Simulation summary

| compound | symmetry | method | refractive index at long wavelengths | electronic permittivity | refractive index at 589 nm | birefringence at long wavelengths | birefringence at 589 nm | onset of direct absorption at 1 per μm [eV] |
|---|---|---|---|---|---|---|---|---|
| ClO2 | Pbca | r2SCAN+rVV10 shifted to the HSE06 gap | 2.54 | 6.43 | 1.77 | 1.285 | 1.662 | 1.50 |